{"compound": "LaAgZn", "space_group": "#44", "method": "DFT (r2SCAN)", "unscreened Drude ħω_p [eV]": 3.37, "lowest of the three principal unscreened plasma energies [eV]": 2.59, "lowest-energy plasmon [eV]": 11.48, "localised surface plasmon Q factor (−ε1/ε2) for 633 nm light": 0.71, "solar energy absorption of an opaque layer [%]": 33, "T_lum (film thickness 10 nm) [%]": 35}
{"compound": "Ca₂Pd₂ZnAl", "space_group": "#72", "method": "DFT (r2SCAN)", "unscreened Drude ħω_p [eV]": 4.55, "lowest of the three principal unscreened plasma energies [eV]": 2.60, "lowest-energy plasmon [eV]": 11.15, "localised surface plasmon Q factor (−ε1/ε2) for 633 nm light": 0.79, "solar energy absorption of an opaque layer [%]": 27, "T_lum (film thickness 10 nm) [%]": 38}
{"compound": "Ru₂ZnSi", "space_group": "#225", "method": "DFT (r2SCAN)", "unscreened Drude ħω_p [eV]": 6.99, "lowest-energy plasmon [eV]": 2.04, "photon-energy span of the clear window above the plasmon [eV]": 0.00, "localised surface plasmon Q factor (−ε1/ε2) for 633 nm light": 0.53, "solar energy absorption of an opaque layer [%]": 33, "T_lum (film thickness 10 nm) [%]": 52}
{"compound": "W3Mo", "space_group": "Fm-3m", "method": "DFT (r2SCAN)", "unscreened Drude ħω_p [eV]": 7.23, "lowest-energy plasmon [eV]": 15.73, "solar energy absorption of an opaque layer [%]": 37, "T_lum (film thickness 10 nm) [%]": 17, "interband ε2 averaged over 800–2500 nm": 24}
{"compound": "Sr2Ag3AuSb4", "space_group": "P-4m2", "method": "r2SCAN+rVV10", "unscreened Drude ħω_p [eV]": 4.39, "lowest of the three principal unscreened plasma energies [eV]": 1.72, "lowest-energy plasmon [eV]": 11.96, "solar energy absorption of an opaque layer [%]": 48, "T_lum (film thickness 10 nm) [%]": 30, "hyperbolic bandwidth [eV]": 0.64}
{"compound": "Ti4ZnAlC2", "space_group": "P-6m2", "method": "DFT (r2SCAN)", "unscreened Drude ħω_p [eV]": 3.94, "lowest of the three principal unscreened plasma energies [eV]": 1.83, "lowest-energy plasmon [eV]": 16.38, "solar energy absorption of an opaque layer [%]": 48, "T_lum (film thickness 10 nm) [%]": 33, "hyperbolic bandwidth [eV]": 0.00}
{"compound": "SrCu4P2", "space_group": "R-3m", "method": "DFT (r2SCAN)", "unscreened Drude ħω_p [eV]": 2.94, "lowest of the three principal unscreened plasma energies [eV]": 2.59, "lowest-energy plasmon [eV]": 15.29, "solar energy absorption of an opaque layer [%]": 57, "T_lum (film thickness 10 nm) [%]": 28, "hyperbolic bandwidth [eV]": 0.00}
{"compound": "BaCa₂Ag₂", "space_group": "#36", "method": "DFT (r2SCAN)", "unscreened Drude ħω_p [eV]": 2.51, "lowest of the three principal unscreened plasma energies [eV]": 2.28, "lowest-energy plasmon [eV]": 8.33, "localised surface plasmon Q factor (−ε1/ε2) for 633 nm light": 1.7, "solar energy absorption of an opaque layer [%]": 32, "T_lum (film thickness 10 nm) [%]": 57}
{"compound": "AgAu₅Al₂", "space_group": "#71", "method": "DFT (r2SCAN)", "unscreened Drude ħω_p [eV]": 7.06, "lowest of the three principal unscreened plasma energies [eV]": 6.66, "localised surface plasmon Q factor (−ε1/ε2) for 633 nm light": 1.2, "solar energy absorption of an opaque layer [%]": 24, "T_lum (film thickness 10 nm) [%]": 29, "hyperbolic bandwidth [eV]": 0.00}
{"compound": "Mn₃Al", "space_group": "#139", "method": "DFT (r2SCAN)", "unscreened Drude ħω_p [eV]": 3.34, "lowest of the three principal unscreened plasma energies [eV]": 3.08, "solar energy absorption of an opaque layer [%]": 45, "T_lum (film thickness 10 nm) [%]": 24, "interband ε2 averaged over 800–2500 nm": 34}
{"compound": "Sc₃Hf", "space_group": "#44", "method": "DFT (r2SCAN)", "unscreened Drude ħω_p [eV]": 2.79, "lowest of the three principal unscreened plasma energies [eV]": 2.37, "lowest-energy plasmon [eV]": 7.94, "solar energy absorption of an opaque layer [%]": 46, "T_lum (film thickness 10 nm) [%]": 21, "hyperbolic bandwidth [eV]": 0.00}
{"compound": "Pd₄Au₄Bi", "space_group": "#139", "method": "DFT (r2SCAN)", "unscreened Drude ħω_p [eV]": 4.42, "lowest of the three principal unscreened plasma energies [eV]": 4.13, "localised surface plasmon Q factor (−ε1/ε2) for 633 nm light": 0.46, "solar energy absorption of an opaque layer [%]": 34, "T_lum (film thickness 10 nm) [%]": 26, "hyperbolic bandwidth [eV]": 0.00}
{"compound": "CaIn₅O₈", "space_group": "#216", "method": "DFT (r2SCAN)", "unscreened Drude ħω_p [eV]": 2.66, "lowest-energy plasmon [eV]": 1.05, "interband threshold energy Eib [eV]": 1.13, "photon-energy span of the clear window above the plasmon [eV]": 0.08, "solar energy absorption of an opaque layer [%]": 78, "T_lum (film thickness 10 nm) [%]": 93}
{"compound": "Y₆PtCu₅", "space_group": "#65", "method": "DFT (r2SCAN)", "unscreened Drude ħω_p [eV]": 4.39, "lowest of the three principal unscreened plasma energies [eV]": 4.33, "lowest-energy plasmon [eV]": 12.13, "localised surface plasmon Q factor (−ε1/ε2) for 633 nm light": 0.55, "solar energy absorption of an opaque layer [%]": 39, "T_lum (film thickness 10 nm) [%]": 51}
{"compound": "La₂Y₃ScTe₆", "space_group": "#12", "method": "r2SCAN+rVV10", "unscreened Drude ħω_p [eV]": 4.25, "lowest of the three principal unscreened plasma energies [eV]": 3.91, "lowest-energy plasmon [eV]": 15.53, "localised surface plasmon Q factor (−ε1/ε2) for 633 nm light": 0.27, "solar energy absorption of an opaque layer [%]": 49, "T_lum (film thickness 10 nm) [%]": 74}
{"compound": "Mg₄Ag₅Ga₂", "space_group": "#10", "method": "DFT (r2SCAN)", "unscreened Drude ħω_p [eV]": 5.46, "lowest of the three principal unscreened plasma energies [eV]": 4.95, "lowest-energy plasmon [eV]": 9.47, "localised surface plasmon Q factor (−ε1/ε2) for 633 nm light": 0.79, "solar energy absorption of an opaque layer [%]": 21, "T_lum (film thickness 10 nm) [%]": 17}
{"compound": "La₂PtGa₅", "space_group": "#63", "method": "DFT (r2SCAN)", "unscreened Drude ħω_p [eV]": 3.15, "lowest of the three principal unscreened plasma energies [eV]": 2.76, "lowest-energy plasmon [eV]": 13.02, "solar energy absorption of an opaque layer [%]": 42, "T_lum (film thickness 10 nm) [%]": 18, "hyperbolic bandwidth [eV]": 0.00}
{"compound": "Pd₄Au₃In₄", "space_group": "#71", "method": "DFT (r2SCAN)", "unscreened Drude ħω_p [eV]": 5.38, "lowest of the three principal unscreened plasma energies [eV]": 4.85, "localised surface plasmon Q factor (−ε1/ε2) for 633 nm light": 0.75, "solar energy absorption of an opaque layer [%]": 31, "T_lum (film thickness 10 nm) [%]": 32, "hyperbolic bandwidth [eV]": 0.00}
{"compound": "Mo6PtGe", "space_group": "Pm-3", "method": "DFT (r2SCAN)", "unscreened Drude ħω_p [eV]": 3.48, "lowest-energy plasmon [eV]": 18.22, "solar energy absorption of an opaque layer [%]": 34, "T_lum (film thickness 10 nm) [%]": 10, "interband ε2 averaged over 800–2500 nm": 67}
{"compound": "Y₂Mg₁₇", "space_group": "#166", "method": "DFT (r2SCAN)", "unscreened Drude ħω_p [eV]": 3.37, "lowest of the three principal unscreened plasma energies [eV]": 3.24, "lowest-energy plasmon [eV]": 10.84, "localised surface plasmon Q factor (−ε1/ε2) for 633 nm light": 0.94, "solar energy absorption of an opaque layer [%]": 25, "T_lum (film thickness 10 nm) [%]": 18}
{"compound": "Zr₆AuIn", "space_group": "#200", "method": "DFT (r2SCAN)", "unscreened Drude ħω_p [eV]": 3.17, "lowest-energy plasmon [eV]": 15.65, "localised surface plasmon Q factor (−ε1/ε2) for 633 nm light": 0.79, "solar energy absorption of an opaque layer [%]": 33, "T_lum (film thickness 10 nm) [%]": 23, "interband ε2 averaged over 800–2500 nm": 58}
{"compound": "Zn (zinc metal)", "space_group": "#194", "method": "DFT (r2SCAN)", "unscreened Drude ħω_p [eV]": 8.87, "lowest of the three principal unscreened plasma energies [eV]": 8.20, "lowest-energy plasmon [eV]": 12.14, "localised surface plasmon Q factor (−ε1/ε2) for 633 nm light": 0.32, "solar energy absorption of an opaque layer [%]": 22, "T_lum (film thickness 10 nm) [%]": 6}
{"compound": "LaYMgZn", "space_group": "#216", "method": "DFT (r2SCAN)", "unscreened Drude ħω_p [eV]": 3.02, "lowest-energy plasmon [eV]": 5.08, "localised surface plasmon Q factor (−ε1/ε2) for 633 nm light": 0.12, "solar energy absorption of an opaque layer [%]": 43, "T_lum (film thickness 10 nm) [%]": 26, "interband ε2 averaged over 800–2500 nm": 31}
{"compound": "CaAgIn₆", "space_group": "#65", "method": "DFT (r2SCAN)", "unscreened Drude ħω_p [eV]": 6.28, "lowest of the three principal unscreened plasma energies [eV]": 6.10, "lowest-energy plasmon [eV]": 10.93, "localised surface plasmon Q factor (−ε1/ε2) for 633 nm light": 1.7, "solar energy absorption of an opaque layer [%]": 16, "T_lum (film thickness 10 nm) [%]": 18}